MACE-MPA-0 (machine-learned potential) gives CdZnO2 in P3m1 a relative energy vs. the Pmc21 polymorph of 33.66 meV atom⁻¹. Stillinger-Weber (force field) predicts that CdZnSe2 in P3m1 has a relative energy vs. the Pmc21 polymorph of 9.96 meV atom⁻¹. MACE-MPA-0 (machine-learned potential) gives MgZnO2 in R-3m a relative energy vs. the Pmc21 polymorph of 42.30 meV atom⁻¹.